Simulation summary

Compound  System  Method  Remark  Change in the same atom's Si 2p binding energy on introducing the defect [eV]
SiO2 on Si(001) under 1.5% biaxial compression  Si atom (bonded to 3 O at 1.62 to 1.64 Å and 1 Si at 2.39 Å; 1.5 Å from the defect's centre; 1.3 Å into the amorphous SiO2 from the interface) at an O vacancy (charge 0; 2.7 Å into the amorphous SiO2 from the interface) in a stack  r²SCAN ΔSCF on HSE06 geometries  atoms' shifts narrowly missed their lab check; one small model of the interface; the frozen core made Si's shifts 12% too large in test molecules  -0.67